Simulation summary

compound	system	functional	remark	anharmonic wavenumber ν̃_anh (Morse approximation) [1/cm]
low-cristobalite SiO₂(101) (single-silanol coverage: 4.9 nm⁻²)	band of the O-H stretch of weakly hydrogen-bonded OH bonded to Si (the lower in wavenumber of 2 such; one mode per cell) at the reacting site before the step O-H* + SiH3(NiPr2) → O-SiH3* + HNiPr2, slab model with a cell area of 1.6 nm²	r²SCAN+rVV10	such values missed their lab check in r2SCAN+rVV10; rough for a hydrogen-bonded group	3500